Simulation summary

Compound, Space group, Theory, Remark, Formation energy [eV per atom]
Ta₂MoPd, P4/mmm, PET-OMat-S (machine-learned potential), -, -0.20
HgGa₂S₂Se₂, C2, PET-OMat-S (machine-learned potential), -, -0.52
Sc3Ru3BP2, P-62m, HSE06, doubtful: it includes the strain energy of another functional's geometry, -1.26
CdHgZnSe₃, Cm, r2SCAN, -, -0.61
ScInAl₄N₆, Cm, LDA, doubtful: it includes the strain energy of another functional's geometry, -1.47
NiBi₂O₆, P4₂/mnm, PBEsol, -, -0.85
La₂Pd₃Pt₉Sb₂, I4/mmm, PET-MAD-S 1.6 (machine-learned potential), -, -0.58
TaNb₂Ru₅, Pbam, BEEF-vdW, doubtful: it includes the strain energy of another functional's geometry, -0.29
Sr₂SnS₃, C2/c, LAK, doubtful: it includes the strain energy of another functional's geometry, -1.77
Mg₂SeTe, R3̄m, SCAN, doubtful: it includes the strain energy of another functional's geometry, -1.14
Fe₅CoNi₄, P4/m, r2SCAN, -, -0.08
Ca₂RhPd₃Ge₄, P4̄m2, vdW-DF3-opt1, -, -0.73
CoPdAu2Sn4, C2/m, PBEsol, -, -0.28
Ba4Na4Se3SF4, I4mm, r2SCAN, -, -2.65
Nb₂Cr₃Mo, R3̄m, OFR2, -, 0.05
Au₄Al, Cmmm, optB86b-vdW, doubtful: it includes the strain energy of another functional's geometry, -0.18